{"formula": "CdGa2O4", "sg": "Imma", "xc": "r2SCAN+D4", "average electron effective mass [m_e]": 0.22}
{"formula": "ClF3K2Pd", "sg": "Amm2", "xc": "DFT-PBEsol", "remark": "doubtful", "average electron effective mass [m_e]": 1.63}